Computed values

optB88-vdW//r²SCAN+rVV10 gives HfCl4 adsorbed on a full inhibitor layer of (dimethylamino)trimethylsilane (bound by SiMe3(NMe2) + H* → SiC3H9* + C2H7N; 0.7 per nm²) on methylated a-SiO2 representing SiOCH, with surface densities of 2.8 nm⁻² for Si-CH3 and 1.4 nm⁻² for OH (1.45 nm² cell) (remark: not checked against measurements; one patch of a glass that a learned potential made; the slab may have a lower form) an E_ads of the molecule (negative = bound) of -0.62 eV.
HSE06 on r²SCAN geometries predicts that In-doped β-Ga2O3 (C2/m, 2.5% of Ga sites substituted, 9.5×10²⁰ cm⁻³) (periodic array of neutral dopants, site beside 6 O, at the undoped r2SCAN lattice, no spin-orbit coupling) (remark: not checked against measurements) has a number of mobile carriers per dopant in the bands of the host of 0.00, a calculated forbidden energy gap of the dopant-free host of 4.151 eV and a calculated gap between occupied and unoccupied bands of the doped supercell at the sampled k-points of 4.162 eV.